DFT results

The (001) surface of YRuSi in Pnma (ending in Y over Si) was studied in r2SCAN, where its E_vac − EF equals 2.7 eV.
Within r2SCAN, a (102) slab of AlZnPt2 in P4/mmm, No. 123 (AlZnPt2-terminated, with AlZnPt2 beneath) is found to have an E_vac − EF of 5.0 eV.
Within r2SCAN, a (211) slab of A15 AuNb3 (Nb-terminated, with NbAu beneath) is found to have an E_vac − EF of 4.0 eV.
The (110) surface of PbTe3 in P4/mmm (ending in PbTe3 over PbTe3) was studied in r²SCAN+rVV10, where its E_vac − EF equals 4.6 eV.